[PBEsol] hexagonal TaAl2 in P6/mmm, on the lattice of ZrAl2 (remark: without LO-TO splitting): maximum zone-center phonon frequency (no LO-TO splitting) = 399 cm⁻¹
[HSE06] tetragonal Pb2C in I-4m2: density of states N(E) averaged over approximately E_F ± 0.2 eV = 0.369 states/eV per atom
[vdW-DF3-opt2] cubic CsBaHgSb in F-43m (remark: without LO-TO splitting): maximum zone-center phonon frequency (no LO-TO splitting) = 92 cm⁻¹
[HSE12] cubic Ni6BSn2 in Fm-3m (remark: without LO-TO splitting): maximum zone-center phonon frequency (no LO-TO splitting) = 631 cm⁻¹
[r²SCAN+D3(BJ)] rhombohedral Zr3TiS8 in R-3m, at 4 GPa (remark: without LO-TO splitting): maximum zone-center phonon frequency (no LO-TO splitting) = 359 cm⁻¹
[PET-OMAD-S (machine-learned potential)] tetragonal Mg3BeN2O in P4/mmm: average volume per atom = 10 Å³ per atom
[HSE06] tetragonal RbCsMgBrCl3 in I4mm, +1% biaxial strain in the (001) plane: calculated E_g (direct) = 5.796 eV, E_strained − E_unstrained = 0.807 meV/atom, mean biaxial stress (tension positive) = 0.388 GPa
[PET-OMAD-S+D3(BJ) (machine-learned potential)] rhombohedral aluminum monoselenide in R-3m: average volume per atom = 23 Å³ per atom
[PBEsol] LaInS2 in R3m: calculated band gap = 1.3 eV
[PBEsol+DMFT] tetragonal CoPt4Ni in P4/mmm, +0.75% uniaxial strain along [100]: maximum dynamically screened moment of a d shell in the paramagnetic state = 1.329 Bohr magnetons, largest equal-time local magnetic moment of any d shell = 1.803 Bohr magnetons, m*/m_band = 2.103
[r²SCAN-L] BaPbCl4 in P4/mmm: hole conductivity effective mass (directional harmonic mean) = 1.594 m₀
[HSE06] orthorhombic FeIr5 in Cmmm, -1.2% uniaxial strain along [100]: density of states N(E) averaged over approximately E_F ± 0.4 eV = 0.625 states/eV per atom, maximum atom-resolved spin moment = 3.663 Bohr magnetons, E_strained − E_unstrained = 2.448 meV/atom, uniaxial stress (+ tensile, − compressive) = -4.484 GPa
[HSE06] rhombohedral Mg3Zr2 in R-3m, +3% biaxial strain in the (0001) plane, other dimensions held (remark: without LO-TO splitting): maximum zone-center phonon frequency (no LO-TO splitting) = 234 cm⁻¹
[PBEsol] trigonal In4NPAs2 in P3m1, +3% biaxial strain in the (10-10) plane (remark: without LO-TO splitting): maximum zone-center phonon frequency (no LO-TO splitting) = 470 cm⁻¹
[MACE-MPA-0 (machine-learned potential)] Z-phase TaCrN in P4/nmm, -0.75% biaxial strain in the (001) plane (remark: without LO-TO splitting): maximum zone-center phonon frequency (no LO-TO splitting) = 415 cm⁻¹
[PBEsol] La5YO9 in P3m1: G_H = 41.55 GPa, modulus of elasticity (Hill average) = 112.4 GPa, C11 = 215.8 GPa, C12 = 136.7 GPa, C13 = 88.65 GPa
[WC] tetragonal Sr2ZnTe2F2 in P-4m2: average volume per atom = 23 Å³ per atom
[r2SCAN] RuRhP in F-43m (remark: without LO-TO splitting): maximum zone-center phonon frequency (no LO-TO splitting) = 339 cm⁻¹
[PBEsol] cubic ScPdP in F-43m: bulk modulus B = 131 GPa
[PBEsol+SOC] rhombohedral PdRuF6 in R-3: calculated band gap = 0.0 eV
[HSE06+BSE] tetragonal AlB2N3 in I-4m2, at 3 GPa: ground-state direct-exciton binding energy = 0.387 eV, optical gap (lowest bright exciton) = 4.577 eV, refractive index n at 589 nm with electron-hole interaction = 2.217
[HSEsol] cubic ZrAgIn in F-43m: G_H = 49.84 GPa, modulus of elasticity (Hill average) = 129.6 GPa, C11 = 160.8 GPa, C12 = 81.79 GPa, C44 = 58.22 GPa, Poisson's ratio (Voigt–Reuss–Hill average) = 0.300
[r2SCAN] monoclinic Sr6As3ICl2 in C2/m: calculated band gap = 1.7 eV
[r²SCAN+D3(BJ)] trigonal NbWSSe3 in P3m1, -0.8% biaxial strain in the (0001) plane: lowest q = 0 optical phonon frequency ν_opt (minus sign if imaginary) = 23.49 cm⁻¹